DFT results

Mg₃HfO₅ (Pmn2₁, orthorhombic) by DFT (r2SCAN) → magnetic moment 0.00 μB/atom
HfN (R3̄m, rhombohedral) by DFT-PBEsol → magnetic moment 0.00 μB/atom
VO₂(M2) by r²SCAN+U → formation energy -2.46 eV/atom [experimental value: VO2 (P21/c): formation enthalpy = -715.5 kJ/mol (298 K)]
La₆Cu₅GaAl₁₈ (P4mm, tetragonal) by DFT (r2SCAN) → formation energy -0.51 eV/atom
AlF3 (P42/mnm) by DFT (r2SCAN) → density 3.38 g/cm³, energy above competing phases 55 meV/atom, cohesive energy 5.37 eV/atom [experimental value: AlF3 (R-3c): cohesive energy = 5.35 eV per atom (heats of formation); AlF3 (trigonal, R-3c): density = 3.1 g/cm³]
AlCrO₄F (Pnna, orthorhombic) by r²SCAN+rVV10 → density 2.56 g/cm³, energy above competing phases 18 meV/atom, cohesive energy 5.32 eV/atom
Fe₂Pt₃Si (C2/m, monoclinic) by DFT (r2SCAN) (remark: the magnetic order is undecided) → magnetic moment 1.13 μB/atom
LaFeGeSi (Cmcm) by DFT (r2SCAN) (remark: the magnetic order is undecided) → magnetic moment 0.00 μB/atom